Simulation summary

We ran optB88-vdW//rev-vdW-DF2 on the reaction CH3C(CH3)CHC(CH3)CH3* → Hdmpd* + H* on Ru(0001) (Hdmpd: 2,4-dimethyl-1,3-pentadiene) (remark: not checked against measurements) and found that its reaction energy at infinite separation of the adsorbed species is -0.38 eV.

When AlHI2* → AlI2* + H* on Cu(111) is calculated with optB88-vdW//rev-vdW-DF2 (remark: this method puts whole depositions too far uphill), the reaction energy at infinite separation of the adsorbed species is 0.13 eV.

We ran ωB97M-V//r2SCAN+rVV10 on the reaction Mo(CO)6 → Mo(CO)5* + CO at a full inhibitor layer of methanethiol (bound by MeSH + OH* → CH3S* + H2O; 4.5 per nm²), less one molecule per cell, on a-Al2O3 with an OH site density of 7.2 sites/nm² (1.11 nm² cell) (remark: not checked against measurements; one patch of a glass that a learned potential made; the slab has a lower form) and found that its overall reaction energy, separated reactants to separated products is 0.43 eV.

When CH3CCHCCH3* → CH3CCHCCH2* + H* on Al/Ni-terminated NiAl(110) is calculated with RPBE//rev-vdW-DF2 (remark: not checked against measurements), the reaction energy at infinite separation of the adsorbed species is -0.01 eV.